Simulation summary

adsorbed Ru monomer on clean α-Al<sub>2</sub>O<sub>3</sub>(0001), without surface reaction by HSE06+D3(BJ)//r2SCAN+rVV10 (remark: the same calculation in r2SCAN+rVV10 missed its lab check) -> E<sub>b</sub> = E<sub>slab</sub> + E<sub>atom</sub> − E<sub>slab</sub>+atom 1.65 eV
single zinc atom on the (0001) face of ruthenium, without surface reaction by PBEsol (remark: the same calculation in r2SCAN+rVV10 missed its lab check) -> E<sub>b</sub> = E<sub>slab</sub> + E<sub>atom</sub> − E<sub>slab</sub>+atom 1.98 eV
single Rh adatom on α-cristobalite SiO2(101) with 4.9 F per nm², without surface reaction by PBEsol (remark: the same calculation in r2SCAN+rVV10 missed its lab check; an atom lies within the surface) -> E<sub>b</sub> = E<sub>slab</sub> + E<sub>atom</sub> − E<sub>slab</sub>+atom 1.44 eV
Ti/InP(110) (single adatom, bare surface), including reactions with the surface by r2SCAN+rVV10 (remark: this method missed its lab check; it reacts with the surface, and a lower structure may well be missing) -> E<sub>b</sub> = E<sub>slab</sub> + E<sub>atom</sub> − E<sub>slab</sub>+atom 4.32 eV
a single Ir adatom on bare hexagonal La2O3(0001), including any reaction with the surface by r2SCAN+rVV10 (remark: this method missed its lab check; it reacts with the surface, and a lower structure may well be missing) -> E<sub>b</sub> = E<sub>slab</sub> + E<sub>atom</sub> − E<sub>slab</sub>+atom 3.08 eV
lone iridium adatom on otherwise adsorbate-free β-Si<sub>3</sub>N<sub>4</sub>(0001), without surface reaction by PBEsol (remark: the same calculation in r2SCAN+rVV10 missed its lab check; the surface is metastable, as it has a lower form) -> E<sub>b</sub> = E<sub>slab</sub> + E<sub>atom</sub> − E<sub>slab</sub>+atom 6.86 eV
single Pd adatom on monolayer h-BN, without surface reaction by r2SCAN+rVV10 (remark: this method missed its lab check) -> E<sub>b</sub> = E<sub>slab</sub> + E<sub>atom</sub> − E<sub>slab</sub>+atom 1.29 eV
Mo/NiAl(110) (single adatom, bare surface), without surface reaction by r2SCAN+rVV10 (remark: this method missed its lab check) -> E<sub>b</sub> = E<sub>slab</sub> + E<sub>atom</sub> − E<sub>slab</sub>+atom 2.83 eV